GFN1-xTB (tight binding) predicts that Ga_{Ge} (site 1 of 6) in Ge₆Si (P1̄, No. 2) (substitution level 1/24) has a calculated gap between filled and empty levels of 0.000 eV.
rev-vdW-DF2 predicts that Mo₃Se₄Te₄W (P3m1, No. 156) has a calculated gap between filled and empty levels of 0.193 eV.
GFN1-xTB (tight binding) gives As substituting for S in PtS (P42/mmc) (under -0.75% of biaxial strain in the (001) plane, 1 in 16) a calculated gap between filled and empty levels of 0.000 eV.
GFN1-xTB (tight binding) gives Ge₇Si₄Sn (P3m1, No. 156) a calculated gap between filled and empty levels of 0.000 eV.
GFN1-xTB (tight binding) gives SiGe3 (P-4m2) a calculated gap between filled and empty levels of 0.196 eV.
DFT (LDA) predicts that Asᵢ× in As₂GaIn (Pm, No. 6) (32 atoms per supercell) has a calculated gap between filled and empty levels of 0.000 eV.
DFT (r2SCAN) predicts that Pt_{Li} in Li₂NO₆P (R32, No. 155) (doped with 25% platinum) has a calculated gap between filled and empty levels of 0.000 eV.
HSE06@PBE predicts that Hᵢ× in Al₄MgO₈Zn (F4̄3m, No. 216) (28 atoms per supercell) has a calculated gap between filled and empty levels of 2.387 eV, a net spin moment of the cell of 1 μB and a largest spin moment on one atom of 0.212 μB.
r²SCAN0+D4 predicts that Cu_{Zn} in alpha-PbO2-type F₂Zn (doped with 12.5% copper) has a calculated gap between filled and empty levels of 6.058 eV, a net spin moment of the cell of 1 μB and a largest spin moment on one atom of 0.865 μB.
BLYP predicts that CuInSSe (R3m, No. 160) has a calculated gap between filled and empty levels of 0.000 eV.
PBE0@PBE gives Se_{Cl} (next to 2 Zn) in Cl₄MgZn (P4̄m2, No. 115) (doped with 3.12% selenium) a calculated gap between filled and empty levels of 3.016 eV, a net spin moment of the cell of 1 μB and a largest spin moment on one atom of 0.372 μB.
PW91 predicts that V_{Si}× in GeSi (Pmma, No. 51) (32 atoms per supercell) has a calculated gap between filled and empty levels of 0.000 eV.
DFT (LDA) gives Au_{Cd} (site 1 of 5) in Cd₅SSe₅Zn (Cm, No. 8) (doped with 10% gold) a calculated gap between filled and empty levels of 0.000 eV.
r²SCAN+rVV10 gives Sbᵢ× in tellurantimony (Sb₂Te₃) (35 atoms per supercell) a calculated gap between filled and empty levels of 0.000 eV.
DFT-PBEsol predicts that Cd_{Ga} in AlAsGaIn₂Sb₃ (Amm2, No. 38) (substitution level 1/4) has a calculated gap between filled and empty levels of 0.000 eV.
hybrid DFT (HSE06) predicts that C_{N} (next to 3 Si) in Hf₃N₈Si₃ (R3, No. 146) (doped with 12.5% carbon) has a calculated gap between filled and empty levels of 1.832 eV, a net spin moment of the cell of 1 μB and a largest spin moment on one atom of 0.394 μB.
r²SCAN+rVV10 gives PtSe₆Sn₂ (P3̄m1, No. 164) a calculated gap between filled and empty levels of 0.000 eV.
DFT-PBEsol predicts that P_{Cd}× (3-fold site) in Cd₄KP₃ (R3̄m, No. 166) ((0001)-oriented, in-plane biaxial strain of -3%, supercell size 32 atoms) (remark: doubtful: the moment doesn't fit the electron count, so bands are partly filled on this k-mesh) has a calculated gap between filled and empty levels of 0.000 eV.
PBE+D3(BJ) gives Ga₂In₂Se₃Te (P1, No. 1) (ε_biaxial = +1%, strain plane (100) in the ordered-cell basis) a calculated gap between filled and empty levels of 0.198 eV.
PBE0 gives V_{Li}× (next to 4 Li and 4 Sb) in cubic Li₃Sb (32 atoms per supercell) a calculated gap between filled and empty levels of 0.000 eV.
r²SCAN+rVV10 gives Cl_{Se} in InMo₃Se₃ (P6₃/m, No. 176) (doped with 8.33% chlorine) a calculated gap between filled and empty levels of 0.000 eV.
B3LYP predicts that Ga_{Ge} (site 1 of 5) in Ge₅N₈Si (Pm, No. 6) (substitution level 1/10) has a calculated gap between filled and empty levels of 0.000 eV.
DFT (r2SCAN) predicts that Bi_{Mg} (site 2 of 2) in Mg₄O₈SnZr (P2/m, No. 10) (doped with 25% bismuth) has a calculated gap between filled and empty levels of 0.000 eV.
SCAN predicts that Cd_{In} (site 1 of 4) in GaIn₂N₃ (P3m1, No. 156) (doped with 25% cadmium) (remark: doubtful: the moment doesn't fit the electron count, so bands are partly filled on this k-mesh) has a calculated gap between filled and empty levels of 0.000 eV.
PBEsol0 predicts that vacancy-ordered double perovskite Cl₆PtRb₂ (Fm3̄m, No. 225) has a calculated gap between filled and empty levels of 3.976 eV.
HSE06@PBE gives Sn_{Au} in AuF₄Na (I4/mcm, No. 140) (substitution level 1/4) a calculated gap between filled and empty levels of 2.567 eV, a net spin moment of the cell of 1 μB and a largest spin moment on one atom of 0.585 μB.
DFT (LDA) gives 1T-HfSe₂ a calculated gap between filled and empty levels of 0.126 eV.
hybrid DFT (HSE06) gives Liᵢ× in O₈S₂V (R3, No. 146) (33 atoms per supercell) a calculated gap between filled and empty levels of 0.978 eV, a net spin moment of the cell of 4 μB and a largest spin moment on one atom of 1.515 μB.
DFT (LDA) predicts that a neutral Al vacancy (site 3 of 5) in Ga3Al5P4Sb4 (R3m) (48-atom cell) has a calculated gap between filled and empty levels of 0.000 eV.
PBE+D4 gives As_{Al}× (site 1 of 8) in Al₈As₅P₃ (Cm, No. 8) (32 atoms per supercell) a calculated gap between filled and empty levels of 0.089 eV.
DFT-PBEsol predicts that Al_{Cd} in sphalerite-type CdSe (substitution level 1/16) has a calculated gap between filled and empty levels of 0.000 eV.
DFT-PBE gives Ga substituting for Sc in rock-salt ScN (Fm-3m) (1 in 16) a calculated gap between filled and empty levels of 0.168 eV.